compound, case, method, remark, quadrupole coupling C_Q of ¹⁷O [MHz]
amorphous InGaZnO4 (cooled at 3 K/ps), "O atom (bonded to 1 In and 2 Ga; to 2 In and 2 Ga without the defect; 1.81 Å from the defect) at interstitial H (charge +1; as a hydroxyl; nearest metals Ga at 2.5 Å, Ga at 2.5 Å, In at 2.7 Å, In at 2.7 Å and In at 3.0 Å)", HSE06 on r2SCAN geometries, such values missed their lab check; a learned potential made the glass, 3.76